With HSE06, we obtain for a neutral Y vacancy in SrYPt2P2 (P-3m1) (24-atom cell) a density of states within about 0.4 eV of the Fermi level of 0.414 states/eV per atom.
Calculations on CrB-type ScSi with optB88-vdW yield a density of states within about 0.4 eV of the Fermi level of 0.552 states/eV per atom.
With HSEsol, we obtain for Ca2Pd4AlGe3 (P-4m2) a density of states within about 0.4 eV of the Fermi level of 0.404 states/eV per atom.
With PBEsol, we obtain for Sc4RhZnGa2 (R-3m) a density of states within about 0.4 eV of the Fermi level of 0.555 states/eV per atom.
With r2SCAN, we obtain for Li substituting for Ni (site 1 of 4) in CoPdNi4 (Cm) (1 in 24) a density of states within about 0.4 eV of the Fermi level of 0.995 states/eV per atom, a spin polarisation near the Fermi level of -71.72 %, a net spin moment of the cell of 29.86 μB and a largest spin moment on one atom of 2.057 μB.
With PBEsol+SOC, we obtain for a neutral vacant Al site (next to 8 Al and 6 Cr) in Cr3Al4 (I4/mmm) (35 atoms per supercell) (remark: doubtful: the cells may be in different spin or electronic states, so their differences needn't come from the stated change) a density of states within about 0.4 eV of the Fermi level of 0.657 states/eV per atom, a net spin moment of the cell of 11.52 μB and a largest spin moment on one atom of 2.011 μB.
With r2SCAN, we obtain for Zr4CuGa (P4/mcc) (remark: doubtful: the average over energy may be far from the value at the Fermi level itself, and can even change the other way) a density of states within about 0.4 eV of the Fermi level of 1.148 states/eV per atom.
Calculations on a neutral Sn-on-Ge antisite defect (site 5 of 5) in SnGe11 (C222) (24 atoms per supercell) with HSE06 yield a density of states within about 0.4 eV of the Fermi level of 0.014 states/eV per atom.
Calculations on CdI2-type TiTe2 with vdW-DF-cx yield a density of states within about 0.4 eV of the Fermi level of 0.521 states/eV per atom.
With HSEsol, we obtain for a Sb dopant on a Te site (site 1 of 4) in HfTiSe2Te2 (P3m1) (site fraction 1/12) a density of states within about 0.4 eV of the Fermi level of 0.242 states/eV per atom.
With r2SCAN+D3(BJ), we obtain for Cu3AsS2Se2 (Fmm2) a density of states within about 0.4 eV of the Fermi level of 0.250 states/eV per atom.
Calculations on P substituting for Al in NiAl2O4 (I41/amd) (1 in 8) with PBEsol yield a density of states within about 0.4 eV of the Fermi level of 0.395 states/eV per atom, a spin polarisation near the Fermi level of -99.60 %, a net spin moment of the cell of 6 μB and a largest spin moment on one atom of 1.327 μB.
Calculations on Y2NbFeSi2 (P-4m2) with LDA yield a density of states within about 0.4 eV of the Fermi level of 0.974 states/eV per atom, a spin polarisation near the Fermi level of -5.29 % and a largest spin moment on one atom of 1.922 μB.
Calculations on Ti2Pt2SSe7 (P3m1) with r2SCAN+SOC yield a density of states within about 0.4 eV of the Fermi level of 0.312 states/eV per atom.
With vdW-DF2, we obtain for a Sb dopant on a Ge site in Y3Al4Ge2 (P31m) (site fraction 1/6) a density of states within about 0.4 eV of the Fermi level of 0.441 states/eV per atom.
Calculations on an O dopant on a B site in TiMoB4 (P6/mmm) (site fraction 1/16) with HSE06 yield a density of states within about 0.4 eV of the Fermi level of 0.240 states/eV per atom.
With HSE12s+SOC, we obtain for Al6N4PSb (Cm) a density of states within about 0.4 eV of the Fermi level of 0.081 states/eV per atom.
With LDA, we obtain for Zr2TiMo3N6 (P312) a density of states within about 0.4 eV of the Fermi level of 0.353 states/eV per atom.
Calculations on a neutral vacant Ni site (next to 3 In, 5 Ni and 3 Sn) in Ni6In2SnSb (P-6m2) (30 atoms per supercell) with LDA yield a density of states within about 0.4 eV of the Fermi level of 0.653 states/eV per atom.
Calculations on a neutral Pd-on-In antisite defect in Pd5InGe (P4/mmm) (28 atoms per supercell) with HSE06 yield a density of states within about 0.4 eV of the Fermi level of 0.316 states/eV per atom.
Calculations on Ag3Al5 (P1) with HSE12s yield a density of states within about 0.4 eV of the Fermi level of 0.244 states/eV per atom.
Calculations on Lu substituting for La in La2Ir4CuP3 (P-4m2) (1 in 6) with r2SCAN-L yield a density of states within about 0.4 eV of the Fermi level of 0.406 states/eV per atom.
With r2SCAN+rVV10, we obtain for TaNbRu4Rh2 (P4/mmm) a density of states within about 0.4 eV of the Fermi level of 0.905 states/eV per atom.
Calculations on AuCu (P-3m1) with PBEsol (remark: doubtful) yield a density of states within about 0.4 eV of the Fermi level of 0.318 states/eV per atom.